Computed values

compound & symmetry & theory & result \\
\hline
Ni2TiY & P4/mmm & r2SCAN & imaginary dielectric function ε2 (interband only) at 3 eV 17; imaginary dielectric function ε2 (interband only) at 5 eV 6.0 \\
GaNiCaSi & R3m & r2SCAN & mean Bader effective charge QB of Ca 1.38 e; mean Bader effective charge QB of Ni -0.80 e; mean Bader effective charge QB of Ga -0.25 e; mean Bader effective charge QB of Si -0.33 e \\